Computed values

When P2Se in P21/m is calculated with r2SCAN+rVV10, the electron effective mass parallel to the layers is 0.21 m0, the density of states effective mass for electrons is 0.79 m0, the electron effective density of states (Nc) at room temperature is 1.8e+19 per cm³, the energy separation to the next conduction band is 0.34 eV, the hole effective mass is 0.39 m0 and the hole mass m_h along the layers is 0.54 m0.
We ran r2SCAN meta-GGA on Sr2CeThN4 (strontium cerium thorium nitride) in P2/m and found that its first-neighbor distance r(Ce–N) is 2.46 Å, its first-neighbor distance r(Th–N) is 2.49 Å and its first-neighbor distance r(Sr–N) is 2.75 Å.
When the La-Ti-Pt-Ga compound La2TiPt3Ga4 in P-4m2 is calculated with r2SCAN meta-GGA, the imaginary part of the dielectric constant due to interband transitions at 0.5 eV is 48, the imaginary part of the dielectric constant due to interband transitions at 0.75 eV is 37, the imaginary part of the dielectric constant due to interband transitions at 1 eV is 37, the imaginary part of the dielectric constant due to interband transitions at 1.25 eV is 36, the imaginary part of the dielectric constant due to interband transitions at 1.5 eV is 26 and the imaginary part of the dielectric constant due to interband transitions at 2 eV is 16.
When RbK3In2Cl6 (rubidium potassium indium chloride) in C2/m is calculated with r2SCAN+rVV10, the principal EFG component V_zz at the Rb site is -1.02 ×10²¹ V/m², the Rb quadrupolar asymmetry parameter η_Q is 0.54, the unsigned quadrupole coupling constant (QCC) of Rb is 3.30 MHz, the highest-frequency Rb NQR line is 1.73 MHz, the principal EFG component V_zz at the In site is -0.59 ×10²¹ V/m² and the In quadrupolar asymmetry parameter η_Q is 0.12.
When KMnCl3 (potassium manganese chloride) in P4/mbm is calculated with r2SCAN+U, the incompressibility is 34 GPa.
When TmAl3 in Pm-3m is calculated with r2SCAN meta-GGA, the formation energy per atom is -0.45 eV per atom.
We ran r2SCAN meta-GGA on Ra3Y2O5Cl2 in I4/mmm and found that its energy above the convex hull is 0.0 meV/atom, its energy of cohesion is 5.71 eV per atom, its crystal density is 6.57 g/cc and its E_form (SOC) is -3.255 eV per atom.
When AgOsCl5 (silver osmium chloride) in C2/c is calculated with r2SCAN+rVV10, the electron band mass is 13.00 m0.
We ran r2SCAN+U on MgV3(SO4)6 in P1 and found that its mean Bader effective charge Q_B of Mg is 1.80 e, its mean Bader effective charge Q_B of V is 2.18 e, its mean Bader effective charge Q_B of S is 4.14 e and its mean Bader effective charge Q_B of O is -1.38 e.
When Li2ZrSnSe4 (lithium zirconium tin selenide) in P2/m is calculated with r2SCAN meta-GGA, the imaginary part of the dielectric constant due to interband transitions at 0.5 eV is 0.68, the imaginary part of the dielectric constant due to interband transitions at 0.75 eV is 0.38, the imaginary part of the dielectric constant due to interband transitions at 1 eV is 1.1, the imaginary part of the dielectric constant due to interband transitions at 1.25 eV is 3.7, the imaginary part of the dielectric constant due to interband transitions at 1.5 eV is 9.5 and the imaginary part of the dielectric constant due to interband transitions at 2 eV is 7.3.
We ran HSE06 hybrid DFT on TiTaVO6 (titanium tantalum vanadium oxide) in P42nm and found that its calculated direct gap E_g^dir is 2.71 eV and its calculated fundamental gap including spin–orbit effects is 2.67 eV.
When C10H4O9Sr2 in C2/c is calculated with r2SCAN+rVV10, the incompressibility is 58 GPa.